Calculated properties

Ca8Sb5P (I-4) by r2SCAN+rVV10 => density of states within about 0.4 eV of the Fermi level 0.551 states/eV per atom
UAs (Pm-3m) by PBEsol+SOC => density of states within about 0.4 eV of the Fermi level 2.218 states/eV per atom, largest spin moment on one atom 2.160 μB, largest orbital moment on one atom, in size 1.803 μB [observed: UAs (Fm-3m): ordered moment = 2.25 μB (for U, low-temperature ordered state)]
Zr2PS2 (R-3m, #166) by r2SCAN+D3(BJ) => density of states within about 0.4 eV of the Fermi level 0.334 states/eV per atom
Y2Zr2N3 (C2/m) by hybrid DFT (HSE06) => density of states within about 0.4 eV of the Fermi level 0.292 states/eV per atom